Calculated properties

* the gas-phase reaction Si(CF3)Cl3 → Si(CF3)Cl2 + Cl: PBE0-D3(BJ) Si-Cl distance to the leaving ligand in the reactant 2.018 Å, total Wiberg-Mayer bond order to the leaving ligand 0.93, relaxed force constant of the bond that breaks 315 N/m, Bader charge on the leaving ligand in the reactant -0.73 e, electronic dissociation energy to unrelaxed fragments 457 kJ/mol
* the gas-phase reaction SiF2Cl2 → SiF2Cl + Cl: PBE0-D3(BJ) Si-Cl distance to the leaving ligand in the reactant 2.007 Å, total Wiberg-Mayer bond order to the leaving ligand 0.95, relaxed force constant of the bond that breaks 332 N/m, Bader charge on the leaving ligand in the reactant -0.74 e, electronic dissociation energy to unrelaxed fragments 476 kJ/mol
* the gas-phase reaction SiCl3(Me-amd) → SiCl2(Me-amd) + Cl, Me-amd: N,N'-dimethylacetamidinato: PBE0-D3(BJ) Si-Cl distance to the leaving ligand in the reactant 2.117 Å, total Wiberg-Mayer bond order to the leaving ligand 0.74, relaxed force constant of the bond that breaks 198 N/m, Bader charge on the leaving ligand in the reactant -0.77 e, electronic dissociation energy to unrelaxed fragments 469 kJ/mol
* gas-phase reaction SiCl3(NH2) → SiCl2(NH2) + Cl: PBE0-D3(BJ) Si-Cl distance to the leaving ligand in the reactant 2.043 Å, total Wiberg-Mayer bond order to the leaving ligand 0.86, relaxed force constant of the bond that breaks 280 N/m, Bader charge on the leaving ligand in the reactant -0.76 e, electronic dissociation energy to unrelaxed fragments 460 kJ/mol